First-principles data

With r2SCAN, we obtain for Tl2HgSe2 in Cmc21 (carriers: holes, per-atom: 0.05) a superconducting temperature with 0.05 holes per atom in r2SCAN of 3.4 K, a superconducting temperature by anisotropic theory with 0.05 holes per atom in r2SCAN of 3.6 K, an electron-phonon coupling λ with 0.05 holes per atom in r2SCAN of 1.05 and a logarithmic mean energy of the phonons that couple with 0.05 holes per atom in r2SCAN of 3.7 meV. Calculations on cinnabar (HgS) in P3$_2$21, No. 154 (carriers: holes, per-atom: 0.05) with r2SCAN yield a superconducting temperature with 0.05 holes per atom in r2SCAN of 0.0 K, a superconducting temperature by anisotropic theory with 0.05 holes per atom in r2SCAN of 0.0 K, an electron-phonon coupling λ with 0.05 holes per atom in r2SCAN of 0.19 and a logarithmic mean energy of the phonons that couple with 0.05 holes per atom in r2SCAN of 7.8 meV. With r2SCAN, we obtain for cubic TaAg$_3$Se$_4$ in P-43m, No. 215 (carriers: holes, per-atom: 0.05) a superconducting temperature with 0.05 holes per atom in r2SCAN of 0.0 K, a superconducting temperature by anisotropic theory with 0.05 holes per atom in r2SCAN of 0.0 K, an electron-phonon coupling λ with 0.05 holes per atom in r2SCAN of 0.19 and a logarithmic mean energy of the phonons that couple with 0.05 holes per atom in r2SCAN of 7.2 meV.